DFT results

hcp Zn (space group P6_3/mmc), initial space group Cmcm
functional: RPA@r2SCAN
structural energy difference ΔE relative to the hcp phase: 0.14 meV per atom

Ru (space group Fmm2)
functional: PET-OMAD-S (machine-learned potential)
structural energy difference ΔE relative to the hcp phase: 151.4 meV per atom